Computed values

LiTiO₂ (#141); r2SCAN meta-GGA; bulk modulus K 174 GPa
Pd₅Ag₃Sn₂ (#87); r2SCAN meta-GGA; total magnetic moment per atom 0.00 Bohr magnetons per atom
UNS (#129); r2SCAN meta-GGA; V/N 15.9 Å³/atom
CsNaCl2 (Fm-3m); HSE06 hybrid DFT; calculated smallest valence-to-conduction band separation at the same k-point 5.63 eV
MoB₂ (#194); r2SCAN meta-GGA; total magnetic moment per atom 0.00 Bohr magnetons per atom
MnScTaO₅ (#36); DFT (PBE); formation energy -2.71 eV atom⁻¹
EuGe (Pnma); DFT (PBE); formation energy -0.74 eV atom⁻¹
Co2NbGa (Fm-3m); r2SCAN meta-GGA; formation energy -0.34 eV atom⁻¹